DFT results

(11$\bar{2}$0) AlAu$_{2}$Ca surface in #166, 8.9 Å thick film by HSEsol (remark: doubtful) -> density of states within about 0.2 eV of the Fermi level 0.527 states/eV per atom
LaCo2B2 in I4/mmm by WC -> density of states within about 0.2 eV of the Fermi level 0.446 states/eV per atom
(100) AuMg$_{2}$BaSi surface in #107, 4.5 Å thick film by rMS-RPBEl (remark: doubtful) -> density of states within about 0.2 eV of the Fermi level 0.642 states/eV per atom
(110) GaCu$_{2}$Mn surface in #225, 8.3 Å thick film by DFT-r2SCAN -> density of states within about 0.2 eV of the Fermi level 0.378 states/eV per atom, largest spin moment on one atom 4.169 μB
IrTiSc, thin film exposing the (001) face, ~8 Å thick, indexed on the ordered crystal's axes by HSEsol -> density of states within about 0.2 eV of the Fermi level 0.643 states/eV per atom
(110) W$_{3}$VTa$_{2}$ surface in #123, 4.5 Å thick film by r2SCAN+SOC -> density of states within about 0.2 eV of the Fermi level 1.278 states/eV per atom
(10$\bar{1}$0) Zr$_{6}$CO$_{2}$ surface in #162, 9.7 Å thick film by DFT (LDA) -> density of states within about 0.2 eV of the Fermi level 0.889 states/eV per atom
WRuNi2 in I-4m2, (100) surface, 3.7 Å film by DFT-r2SCAN -> density of states within about 0.2 eV of the Fermi level 1.222 states/eV per atom
(100) Y$_{4}$AsTe$_{3}$ surface in #139, 9.0 Å thick film by DFT-r2SCAN (remark: doubtful) -> density of states within about 0.2 eV of the Fermi level 0.438 states/eV per atom
(11$\bar{2}$0) AgBaSi surface in #194, 8.7 Å thick film by DFT (LDA) -> density of states within about 0.2 eV of the Fermi level 0.943 states/eV per atom
IrRhZnSi in F-43m, (110) surface, 4.2 Å film by DFT (LDA) (remark: doubtful) -> density of states within about 0.2 eV of the Fermi level 0.585 states/eV per atom
AgPdYMg in #216 by r2SCAN+D3(BJ) -> density of states within about 0.2 eV of the Fermi level 0.609 states/eV per atom, mean Fermi velocity 6.313 10⁵ m/s
(100) Ni$_{8}$Mo surface in #139, 14.9 Å thick film by DFT-r2SCAN (remark: doubtful: the cells may be in different spin or electronic states, so their differences needn't come from the stated change) -> density of states within about 0.2 eV of the Fermi level 1.441 states/eV per atom
Ta5Mo4Pt in P4/mmm, (101) surface, 12.6 Å film by optB88-vdW (remark: doubtful: the cells may differ in a second way, such as a distortion that only some of them made, so their differences needn't come from the stated change) -> density of states within about 0.2 eV of the Fermi level 0.749 states/eV per atom
Zn$_{3}$Rh$_{4}$Mg in #166 by DFT-PBEsol -> density of states within about 0.2 eV of the Fermi level 0.739 states/eV per atom, shear modulus (Hill average) 76.17 GPa, Young's modulus (Hill average) 200.1 GPa, elastic constant C11 301.2 GPa, elastic constant C12 128.5 GPa, elastic constant C13 105.1 GPa
Zr$_{2}$PS$_{2}$ in #166, freestanding sheet, 1-layer slab by rVV10 -> density of states within about 0.2 eV of the Fermi level 0.401 states/eV per atom